{"compound": "F_O in a-InGaZnO4 (cooling rate 3 K/ps)", "system": "O site, original bond lengths 1.97 Å (Zn) and 2.10, 2.27, 2.45 Å (In), Fermi energy at the CBM, relative to ½F2 and ½O2", "method": "DFT (r2SCAN)", "remark": "a learned potential made the glass; not checked against measurements; one site in one model; includes a lasting rearrangement of the glass", "ΔE_f (charge -1) [eV]": -0.26}
{"compound": "BN", "space_group": "#216", "system": "O_N at the (111) intrinsic stacking fault, charge state +1", "method": "PBEsol on r²SCAN geometries", "remark": "not checked against measurements", "dopant segregation energy at the site closest to the fault plane, taken from the side of the polar fault with the lower dopant energy, negative values meaning segregation is favored [eV]": 0.026, "dopant segregation energy at the most favorable site near the fault, taken from the side of the polar fault with the lower dopant energy, negative values meaning segregation is favored [eV]": -0.021}
{"compound": "a single F adatom on bare cubic TaN(100), distorted", "method": "rev-vdW-DF2", "remark": "not checked against measurements; a soft, vacancy-free slab, unlike the real crystal", "adatom binding energy relative to the free atom (negative = bound) [eV]": -5.912}
{"compound": "Ga DB backed by three N atoms near the GaN(0001)/Al2SiO5 interface", "system": "0.9 Å into the GaN from interface 1, the Ga face, (0001), of GaN against Al2SiO5, total charge 0, reaction: Ga• + HF → Ga-F + H", "method": "HISS", "remark": "one path at one site in one model; not checked against measurements", "forward reaction barrier [eV]": 0.17, "E_a,rev [eV]": 0.66, "reaction energy [eV]": -0.49}
{"compound": "removal of one neutral hydrogen atom from gaseous ZnH(NiPr2)⁻ to leave Zn(NiPr2)⁻", "method": "ωB97M-V//ωB97X-D3(BJ)", "remark": "not checked against measurements; the ion is at best metastable", "E_diss at 0 K [eV]": 1.85}
{"compound": "IrO2", "space_group": "#136", "system": "diffusion of interstitial F, highest-lying saddle configuration for diffusion in 3D, fluorine neighboured by 2 Ir and 4 O, host oxygen dislodged from lattice sites", "method": "DFT (r2SCAN)", "QTAIM atomic charge q(F) [e]": -0.58, "Bader atomic volume of fluorine [Å^3]": 8.8}
{"compound": "amorphous oxide with a metal composition of In:Ga:Zn = 2:1:2", "system": "O atom (bonded to 2 In and 2 Zn; 2.78 Å from the defect) at an O vacancy (charge 0; the missing O was bonded to 1 In and 3 Zn; nearest metals Zn at 1.5 Å, Zn at 1.6 Å, In at 2.0 Å, Zn at 3.1 Å and Ga at 3.6 Å)", "method": "HSE06 on r²SCAN geometries", "remark": "such values missed their lab check; a learned potential made the glass", "¹⁷O C_Q [MHz]": -3.15}
{"compound": "I loss from SiHI2* to give SiHI* and I* on Si-terminated C49-TiSi2(021) (a axis shortest, b axis longest)", "method": "rev-vdW-DF2", "remark": "not checked against measurements; the surface itself rearranges", "reaction energy with each species adsorbed separately [eV]": -0.50}